Cu2Ga (P-62m) by DFT (r2SCAN) -> interband ε2 (0.5 eV) 40, interband ε2 (0.75 eV) 27, interband ε2 (1 eV) 24, interband ε2 (1.25 eV) 19, interband ε2 (1.5 eV) 17, interband ε2 (2 eV) 17
GaZn2Cu8 (Immm) by DFT (r2SCAN) -> mean Bader basin volume (Cu) 12.5 Å³, mean Bader basin volume (Zn) 13.7 Å³, mean Bader basin volume (Ga) 12.4 Å³
C12H8N2O4Se (C2/c) by r2SCAN+rVV10 -> energy above hull 483 meV/atom, cohesive energy 5.02 eV/atom, density 1.93 g/cm³
La4In (I4/m) by DFT (r2SCAN) -> mean Bader charge (La) 0.39 e, mean Bader charge (In) -1.57 e